Calculated properties

We ran HISS on a Si dangling bond (backed by three Si) with N in place of the Si near the interface of nitrided SiO2 on Si(001) (1.4 Å deep in Si, measured from interface 1) (remark: one site in one model; shallow levels aren't counted) and found that its charge state stable for all Fermi levels in the Si band gap is 0.00 e. We ran HISS on a Si dangling bond (backed by two N and one O) with B in place of the Si near the interface of Si4O5N2 on Si(001) (4.1 Å from interface 1 on the amorphous Si4O5N2 side) (remark: one site in one model; shallow levels aren't counted) and found that its charge state stable for all Fermi levels in the Si band gap is 0.00 e.